r2SCAN+rVV10 predicts that a surface Ta atom (bonded to 5 O, and to N of the adsorbate; 3.7 Å below the adsorbate-free surface's top heavy atom) beside the adsorbed product of the step O-Ti(NMe2)3* + H2O → O-Ti(NMe2)2(OH)* + HNMe2 (earlier: Ti(NMe2)4 binds at O-H and loses NMe2 as HNMe2) on Ta$_2$O$_5$ (amorphous, 4.7 surface OH per nm²) (coverage 0.79 per nm²) (remark: one small patch, and a learned potential made the glass; the surface is metastable, as it has a lower form; the product may have lower forms) has a shortest bond length Ta-O of 1.93 Å, a longest bond length Ta-O of 2.06 Å and a bond length Ta-N (to the adsorbate) of 2.26 Å.